At the r²SCAN level, Y3Nb6C8 [P-31m] shows an average volume per atom of 13 Å³/atom.